crystal; space group; system; functional; result; experiment
intermetallic Eu2CoGa6; Fm-3m, cubic; -; PBE; "density ρ 7.57 g/cm³; energy above the lowest-energy combination of other phases 6 meV atom⁻¹; cohesive energy per atom 3.21 eV atom⁻¹; N(E_F) 0.67 per eV per atom"; -
ScSeF; I4/m, tetragonal; -; r²SCAN; "density ρ 4.16 g/cm³; cohesive energy per atom 5.32 eV atom⁻¹"; -
Rb2Nb2O5S; P4mm, tetragonal; -; r2SCAN+rVV10; "density ρ 4.39 g/cm³; energy above the lowest-energy combination of other phases 69 meV atom⁻¹; cohesive energy per atom 5.72 eV atom⁻¹"; -
Fe2VO5; Cc; -; r2SCAN+U; "density ρ 4.87 g/cm³; energy above the lowest-energy combination of other phases 18 meV atom⁻¹"; -
FeVReO7 (iron vanadium rhenium oxide); R3, rhombohedral; -; r2SCAN+U; density ρ 3.64 g/cm³; -
TaN; C2/m; no spin; r²SCAN; "density ρ 13.56 g/cm³; cohesive energy per atom 7.60 eV atom⁻¹; N(E_F) 0.229 per eV per atom"; TaN (hexagonal, P-62m): density = 14.1 g/cm³ (directly measured, not X-ray density), cohesive energy = 7.8 eV per atom (atomization enthalpy at 298 K, thermochemical cycle)
LiSrAlAs2 (lithium strontium aluminum arsenide); P2/m, monoclinic; -; r²SCAN; "density ρ 3.95 g/cm³; energy above the lowest-energy combination of other phases -47 meV atom⁻¹; cohesive energy per atom 3.59 eV atom⁻¹"; -
ScCrV2O6 (scandium chromium vanadium oxide); R3, rhombohedral; -; r2SCAN+U; density ρ 4.71 g/cm³; -
PtThO; I41/amd; -; r²SCAN; "density ρ 13.12 g/cm³; energy above the lowest-energy combination of other phases 224 meV atom⁻¹; cohesive energy per atom 7.36 eV atom⁻¹; N(E_F) 0.15 per eV per atom"; -
BeAlB; P-3m1; -; r²SCAN; "density ρ 2.54 g/cm³; energy above the lowest-energy combination of other phases 22 meV atom⁻¹; N(E_F) 0.06 per eV per atom"; -
Sr2ZnN2 (strontium zinc nitride); I4/mmm, tetragonal; -; r2SCAN+rVV10; "density ρ 4.76 g/cm³; energy above the lowest-energy combination of other phases -149 meV atom⁻¹; cohesive energy per atom 3.80 eV atom⁻¹"; -
CdZnSiTe4; I-4, tetragonal; -; r²SCAN; "density ρ 5.39 g/cm³; energy above the lowest-energy combination of other phases 10 meV atom⁻¹; cohesive energy per atom 2.69 eV atom⁻¹"; -